First-principles data

SnReS4 (C2/m)
functional: PBEsol
magnetic moment: 0.19 μ_B/atom

Zr2Mn6B (Fm-3m), spins parallel
functional: PBEsol
magnetic moment: 1.20 μ_B/atom

CrPd6In (P4/mmm), +1% uniaxial strain along [100]
functional: PBEsol
magnetic moment: 0.00 μ_B/atom

PbNi2Cl6 (P-31m)
functional: revTPSS
magnetic moment: 0.44 μ_B/atom

Ba2RuCoO6 (Fm-3m)
functional: BLYP
magnetic moment: 0.57 μ_B/atom

TaCrPt6 (P-6m2)
functional: HSE06
magnetic moment: 0.41 μ_B/atom

CsNiO2 (Cmcm), spins alternating (001) planes
functional: r2SCAN
magnetic moment: 0.00 μ_B/atom

C2CuN2Se2 (C2/m)
functional: r2SCAN
magnetic moment: 0.10 μ_B/atom